Computed values

amorphous oxide of In and Ga in the atomic ratio 1:2, H atom (neighbours Ga at 1.79 Å (which has 3 O), In at 1.94 Å (5 O); nearest O at 2.59 and 2.61 Å) at an O vacancy holding one H (charge -1; as H on metal; the missing O was bonded to 2 Ga; nearest metals Ga at 1.4 Å, Ga at 1.7 Å, Ga at 2.6 Å, In at 2.9 Å and In at 3.5 Å)
functional: HSE06 on r2SCAN geometries
remark: such values missed their lab check, which had only other elements; a learned potential made the glass; metals trap two of the electrons, and in HSE06 such forms are almost never as stable as charge +1
C_Q(²H): 0.049 MHz
quadrupole asymmetry parameter η: 0.45

amorphous oxide of In and Zn in the atomic ratio 1:5, H atom (neighbours Zn at 1.63 Å (which has 3 O), Zn at 1.67 Å (3 O); nearest O at 2.57 and 2.85 Å) at interstitial H (charge -1; as H on metal; nearest metals Zn at 1.6 Å, Zn at 1.7 Å, Zn at 2.9 Å, Zn at 3.2 Å and Zn at 3.2 Å)
functional: r²SCAN
remark: such values missed their lab check, which had only other elements; a learned potential made the glass; usually not the lowest form at this charge; includes a lasting rearrangement of the glass; the sign means little, as η is near 1
C_Q(²H): 0.050 MHz
quadrupole asymmetry parameter η: 0.94

amorphous oxide of In and Ga in the atomic ratio 1:1, H atom (of a hydroxyl; nearest O at 0.970 and 2.28 Å; its O has In at 2.16 Å (which has 6 O), In at 2.19 Å (6 O), In at 2.40 Å (4 O)) at interstitial H (charge -1; as a hydroxyl; nearest metals In at 2.5 Å, In at 2.5 Å, In at 2.6 Å, In at 2.8 Å and Ga at 3.0 Å)
functional: LAK on r2SCAN geometries
remark: such values missed their lab check, which had only other elements; a learned potential made the glass; metals trap two of the electrons, and in HSE06 such forms are almost never as stable as charge +1; includes a lasting rearrangement of the glass
C_Q(²H): 0.290 MHz
quadrupole asymmetry parameter η: 0.01

amorphous oxide of In and Zn in the atomic ratio 2:1, H atom (of a hydroxyl; nearest O at 0.992 and 1.74 Å; its O has In at 2.14 Å (which has 5 O), In at 2.24 Å (6 O)) at two interstitial H from a split H2 (charge 0; as one H on metal and a hydroxyl; the metals nearest to either H are Zn at 1.6 Å, Zn at 1.7 Å, In at 2.6 Å, Zn at 2.6 Å and In at 2.6 Å)
functional: LAK on r2SCAN geometries
remark: such values missed their lab check, which had only other elements; a learned potential made the glass
C_Q(²H): 0.211 MHz
quadrupole asymmetry parameter η: 0.05

amorphous Ga-Zn oxide (Ga:Zn = 1:1), H atom (of a hydroxyl; nearest O at 1.028 and 1.54 Å; its O has Zn at 1.99 Å (which has 4 O), Zn at 2.01 Å (4 O), Zn at 2.04 Å (4 O)) at interstitial H (charge -1; as a hydroxyl; nearest metals Zn at 2.2 Å, Zn at 2.3 Å, Zn at 2.4 Å, Zn at 2.5 Å and Zn at 2.8 Å)
functional: LAK on r2SCAN geometries
remark: such values missed their lab check, which had only other elements; a learned potential made the glass; metals trap two of the electrons; includes a lasting rearrangement of the glass
C_Q(²H): 0.133 MHz
quadrupole asymmetry parameter η: 0.10

amorphous oxide of In and Zn in the atomic ratio 5:1, H atom (of a hydroxyl; nearest O at 1.009 and 1.62 Å; its O has Zn at 1.96 Å (which has 4 O), In at 2.21 Å (6 O), In at 2.39 Å (6 O)) at interstitial H (charge +1; as a hydroxyl; nearest metals Zn at 2.4 Å, In at 2.6 Å, In at 2.7 Å, In at 2.8 Å and Zn at 2.8 Å)
functional: r²SCAN
remark: such values missed their lab check, which had only other elements; a learned potential made the glass
C_Q(²H): 0.171 MHz
quadrupole asymmetry parameter η: 0.02

amorphous In-Ga-Zn-O (In:Ga:Zn = 1:2:1), H atom (neighbours Ga at 1.59 Å (which has 3 O), In at 1.95 Å (5 O); nearest O at 2.66 and 2.66 Å) at an O vacancy holding one H (charge -1; as H on metal; the missing O was bonded to 1 In and 2 Ga; nearest metals Ga at 1.9 Å, In at 2.0 Å, Ga at 2.5 Å, Zn at 2.7 Å and In at 3.1 Å)
functional: LAK on r2SCAN geometries
remark: such values missed their lab check, which had only other elements; a learned potential made the glass; metals trap two of the electrons, and in HSE06 such forms are almost never as stable as charge +1; includes a lasting rearrangement of the glass
C_Q(²H): 0.090 MHz
quadrupole asymmetry parameter η: 0.18

amorphous In-Ga-Zn-O (In:Ga:Zn = 2:3:1), H atom (neighbours Ga at 1.62 Å (which has 4 O), In at 2.27 Å (5 O); nearest O at 2.55 and 2.62 Å) at an O vacancy holding one H (charge -1; as H on metal; the missing O was bonded to 2 In and 2 Ga; nearest metals Ga at 1.8 Å, In at 2.4 Å, Ga at 2.5 Å, In at 3.1 Å and In at 3.3 Å)
functional: r²SCAN
remark: such values missed their lab check, which had only other elements; a learned potential made the glass; it may ionize in a larger cell; metals trap two of the electrons, and in HSE06 such forms are almost never as stable as charge +1
C_Q(²H): 0.063 MHz
quadrupole asymmetry parameter η: 0.17